First-principles data

compound, space group, method, DOS at EF [per eV per atom]
monoclinic Y6Bi3Sb2Te, C2/m, r²SCAN+rVV10, 0.19
La2Pd5Zn5, Pmmm, r²SCAN, 0.55
monoclinic TiW3P4, Pm, r²SCAN, 0.51
SrRuSn3, I4mm, r²SCAN, 0.76
tetragonal FeNi5Cu2, I4/mmm, r²SCAN, 0.53
orthorhombic NbV2Sb, Ama2, r²SCAN, 0.40
orthorhombic Sc3MgC, Pmmm, r²SCAN, 0.45
monoclinic Ta2S3, P21/m, r²SCAN, 0.45
monoclinic La2Ru2Si2C, C2/m, r²SCAN, 0.38
tetragonal La2Pd4CuGe3, P-4m2, r²SCAN, 0.52
orthorhombic CaCoIn4, Cmcm, r²SCAN, 0.44
LaFeC2, Cc, r²SCAN, 0.051